DFT results

According to r²SCAN+rVV10, OsCu2KBr8 [#2] has a formation energy of -0.57 eV per atom.
According to r2SCAN, Ta2BaO6 [#12] has a formation energy of -3.22 eV per atom.
According to r2SCAN, VZn2Al8 [C2/m] has a formation energy of -0.06 eV per atom.
At the r²SCAN+U level, NbMnCa2O6 [#11] shows a formation energy of -3.01 eV per atom.
According to r2SCAN, WPdSrO6 [#149] has a formation energy of -1.99 eV per atom.
At the r2SCAN level, Pd2CoY6 [#14] shows a formation energy of -0.40 eV per atom.
At the r²SCAN+rVV10 level, LiNpSbS4 [Imma] shows a formation energy of -1.20 eV per atom.
According to r2SCAN, ZnPd6Y [#123] has a formation energy of -0.58 eV per atom.
According to r2SCAN, U3Si2 [#127] has a formation energy of -0.27 eV per atom. As measured, U3Si2 (P4/mbm) has a formation enthalpy of -170.7 kJ/mol (tetragonal, 298 K).
According to r2SCAN, PdNaKF6 [#149] has a formation energy of -2.28 eV per atom.
At the r2SCAN level, Zn6Pt2Mn [#12] shows a formation energy of -0.36 eV per atom.
According to r2SCAN, Sr3In4Ge4 [Immm] has a formation energy of -0.41 eV per atom.
At the r2SCAN level, HfSc3Y [#51] shows a formation energy of 0.11 eV per atom.
At the r2SCAN level, Na3ErSc2Se6 [C2/m] shows a formation energy of -1.89 eV per atom.
At the r2SCAN level, MgCu6Ge2 [P4/mmm] shows a formation energy of 0.03 eV per atom.
According to r2SCAN, La2ZrZn [P4mm] has a formation energy of -0.07 eV per atom.
According to r2SCAN, MgSO3 [#62] has a formation energy of -1.97 eV per atom. As measured, MgSO3 (phase not stated) has a formation enthalpy of -241 kcal/mol (298 K).
At the r2SCAN level, Pd4MoTi5 [#123] shows a formation energy of -0.45 eV per atom.
At the r2SCAN level, Ca2GeSi2 [#12] shows a formation energy of -0.47 eV per atom.
At the r2SCAN level, TiNi4Si2 [P42/mnm] shows a formation energy of -0.56 eV per atom.
At the r2SCAN level, CrBaSe2F [#11] shows a formation energy of -2.13 eV per atom.
At the r²SCAN+rVV10 level, BiPbCsCl6 [#149] shows a formation energy of -1.54 eV per atom.
At the r2SCAN level, KAuF6 [R-3m] shows a formation energy of -1.69 eV per atom.
According to r2SCAN, Pt2NiTi [#123] has a formation energy of -0.82 eV per atom.
According to r²SCAN+rVV10, BiLa4As2P [#10] has a formation energy of -1.65 eV per atom.
At the r²SCAN+U level, GdCeCl3 [#12] shows a formation energy of -2.14 eV per atom.
According to r2SCAN, Cu10Sb3 [#176] has a formation energy of 0.09 eV per atom.
According to r2SCAN, Zr2NiSi [P21/m] has a formation energy of -0.73 eV per atom.
At the r2SCAN level, U3MnLi4Se8 [#166] shows a formation energy of -1.48 eV per atom.
At the r2SCAN level, PuPb2NaO6 [#146] shows a formation energy of -1.89 eV per atom.
At the r²SCAN+rVV10 level, CeBaSe4 [#12] shows a formation energy of -1.78 eV per atom.
According to r2SCAN, Ga2Ru2La [#139] has a formation energy of -0.43 eV per atom.